DFT-r2SCAN predicts that Ba3Lu2O9Os [P-3m1, No. 164] has an average Ba Bader charge of 1.58 e, an average Lu Bader charge of 2.15 e, an average Os Bader charge of 2.54 e and an average O Bader charge of -1.29 e. r2SCAN+rVV10 gives AgSc5Te8 [F-43m, No. 216] an average Ag Bader charge of 0.19 e, an average Sc Bader charge of 1.70 e and an average Te Bader charge of -1.09 e. DFT-r2SCAN gives KAuO [I4/mmm] an average K Bader charge of 0.83 e, an average Au Bader charge of 0.22 e and an average O Bader charge of -1.05 e. DFT-r2SCAN gives Ag2Mo3O12Se [P21/c, No. 14] an average Ag Bader charge of 0.84 e, an average Mo Bader charge of 2.76 e, an average Se Bader charge of 2.11 e and an average O Bader charge of -1.01 e. DFT-r2SCAN gives Ge2O8Sr3Zn [P-3m1, No. 164] an average Sr Bader charge of 1.64 e, an average Zn Bader charge of 1.43 e, an average Ge Bader charge of 2.40 e and an average O Bader charge of -1.39 e. DFT-r2SCAN predicts that VMnB3 [Cmcm] has an average V Bader charge of 1.32 e, an average Mn Bader charge of 0.70 e and an average B Bader charge of -0.67 e. r2SCAN+U predicts that AgMnO4P [P-1, No. 2] has an average Ag Bader charge of 0.70 e, an average Mn Bader charge of 1.59 e, an average P Bader charge of 3.86 e and an average O Bader charge of -1.54 e. DFT-r2SCAN gives TaCo2B2 [P21/m] an average Ta Bader charge of 1.65 e, an average Co Bader charge of -0.30 e and an average B Bader charge of -0.53 e. r2SCAN+rVV10 predicts that Rb3Sc3Se8Ti [R-3m, No. 166] has an average Rb Bader charge of 0.80 e, an average Sc Bader charge of 1.81 e, an average Ti Bader charge of 1.79 e and an average Se Bader charge of -1.20 e. DFT-r2SCAN predicts that Co2CrPt3 [Cmmm, No. 65] has an average Cr Bader charge of 1.04 e, an average Co Bader charge of 0.56 e and an average Pt Bader charge of -0.72 e. DFT-r2SCAN predicts that BaGeSr [Pnma, No. 62] has an average Ba Bader charge of 1.12 e, an average Sr Bader charge of 1.25 e and an average Ge Bader charge of -2.37 e. DFT-r2SCAN gives Mg4InGa3 [P4/mmm] an average Mg Bader charge of 1.53 e, an average In Bader charge of -1.53 e and an average Ga Bader charge of -1.53 e. DFT-r2SCAN predicts that CaGaSr [Pnma, No. 62] has an average Sr Bader charge of 1.24 e, an average Ca Bader charge of 1.22 e and an average Ga Bader charge of -2.46 e. r2SCAN+rVV10 gives C20H16Cl6N4O4 [P-1] an average C Bader charge of 0.38 e, an average H Bader charge of 0.19 e, an average O Bader charge of -1.21 e, an average N Bader charge of -1.08 e and an average Cl Bader charge of -0.26 e. r2SCAN+U gives NiO9P2TiZn [Pnma, No. 62] an average Zn Bader charge of 1.46 e, an average Ni Bader charge of 1.43 e, an average Ti Bader charge of 2.39 e, an average P Bader charge of 3.88 e and an average O Bader charge of -1.45 e. r2SCAN+rVV10 predicts that Bi2PbRb2Sn [P3m1, No. 156] has an average Rb Bader charge of 0.72 e, an average Pb Bader charge of -0.13 e, an average Sn Bader charge of -0.09 e and an average Bi Bader charge of -0.61 e. DFT-r2SCAN predicts that B2GaMg2Rh5 [P4/mbm, No. 127] has an average Mg Bader charge of 1.63 e, an average Rh Bader charge of -0.74 e, an average Ga Bader charge of 0.46 e and an average B Bader charge of -0.02 e. r2SCAN+rVV10 gives C7H17Cl2F3N2O4Pt [P-1, No. 2] an average F Bader charge of -0.68 e. DFT-r2SCAN gives SrPd4Cu2Ga [R-3m] an average Sr Bader charge of 1.37 e, an average Pd Bader charge of -0.54 e, an average Cu Bader charge of 0.06 e and an average Ga Bader charge of 0.69 e. DFT-r2SCAN predicts that Li2Pd5Sn [I4/mmm, No. 139] has an average Li Bader charge of 0.86 e, an average Pd Bader charge of -0.48 e and an average Sn Bader charge of 0.67 e. r2SCAN+U predicts that Ba2MnV2O8(OH) [P21/m] has an average Ba Bader charge of 1.66 e, an average Mn Bader charge of 1.89 e, an average V Bader charge of 2.26 e, an average O Bader charge of -1.15 e and an average H Bader charge of 0.64 e. r2SCAN+U gives Mn(HSO4)2 [P21/c] an average Mn Bader charge of 1.67 e, an average H Bader charge of 0.66 e, an average S Bader charge of 4.08 e and an average O Bader charge of -1.39 e. DFT-r2SCAN predicts that NbZn5 [Cmmm, No. 65] has an average Nb Bader charge of 0.77 e and an average Zn Bader charge of -0.15 e. DFT-r2SCAN predicts that Cu2GeSe3 [P31m, No. 157] has an average Cu Bader charge of 0.44 e, an average Ge Bader charge of 0.84 e and an average Se Bader charge of -0.57 e.